Simulation summary

formula	symmetry	method	remark	energy of mixing from NbMo6 and NbW6 in the R-3m structure [meV/atom]
ordered NbMo₃.₅W₂.₅	Pm	optB88-vdW	doubtful: it includes the strain energy of another functional's geometry	-5.849